DFT results

[r2SCAN+rVV10] one Cl guest atom on free-standing monolayer 1H-MoS2 in which one S of the top face is swapped for O, at the top of the permeation barrier (remark: bonds of the sheet break open; new bonds form within the sheet): height above the mid-plane of the sheet = -0.17 Å, QTAIM charge of Cl = -0.51 e, m_Cl within the PAW augmentation sphere = 0.01 Bohr magnetons, minimum interatomic distance d_min between guest chlorine and the sheet's molybdenum = 2.25 Å, largest shift in position of a sheet atom = 1.46 Å, sheet deformation energy = 8.03 eV
[r2SCAN+rVV10] one Pb atom on free-standing monolayer 1H-MoSe2 with O in place of one Se of the upper face, where it lands from below (remark: this method missed its lab check): height relative to the layer mid-plane (negative below) = -4.46 Å